Task: estimate the r2SCAN+D4 result for rhombohedral InLaO3 in R-3c.
Answer: formation energy -2.82 eV per atom

Task: estimate the HSE06+D3(BJ) result for rhombohedral CIn4Cl6O in R3m.
Answer: formation energy -0.84 eV per atom

Task: estimate the vdW-DF2 result for triclinic BiBaO3 in P-1.
Answer: formation energy -2.12 eV per atom

Q: What does DFT (PBEsol) give for TiNiGe in P4/nmm?
A: The formation energy is -0.70 eV per atom.

Q: What does MACE-MPA-0+D3(BJ) (machine-learned potential) give for monoclinic InSiS3 in C2/m?
A: The formation energy is -0.65 eV per atom.

Q: What does DFT (PBEsol) give for tetragonal AlMgNS in P4/mmm?
A: The formation energy is -0.71 eV per atom.

Q: What does PBEsol+D3(BJ) give for tetragonal AlAgSe2 in P-4m2?
A: The formation energy is -0.45 eV per atom.

Q: What does PET-OMat-S (machine-learned potential) give for cubic InPtZrLi in F-43m?
A: The formation energy is -0.77 eV per atom.

Task: estimate the r2SCAN+SOC result for tetragonal CdAg2SiTe4 in I-42m (remark: doubtful: it includes the strain energy of another functional's geometry).
Answer: formation energy -0.21 eV per atom

Task: estimate the HSE06 hybrid DFT result for cubic InCuY2 in Fm-3m (remark: doubtful: it includes the strain energy of another functional's geometry).
Answer: formation energy -0.44 eV per atom

Task: estimate the DFT-LDA result for monoclinic Al6GaP3As4 in C2/m (remark: doubtful: it includes the strain energy of another functional's geometry).
Answer: formation energy -0.27 eV per atom

Task: estimate the DFT (PBEsol) result for cubic Si3Ge5 in P-43m.
Answer: formation energy 0.01 eV per atom

Q: What does rev-vdW-DF2 give for trigonal MoSnS3Te in P3m1?
A: The formation energy is -0.48 eV per atom.

Task: estimate the MS2 result for Pb2SnZnS4 in Pm.
Answer: formation energy -0.45 eV per atom

Task: estimate the SevenNet-0 (machine-learned potential) result for monoclinic Al4N2PSb in Pm.
Answer: formation energy -0.58 eV per atom

Task: estimate the r2SCAN meta-GGA result for Be4Te3O in Amm2.
Answer: formation energy -0.62 eV per atom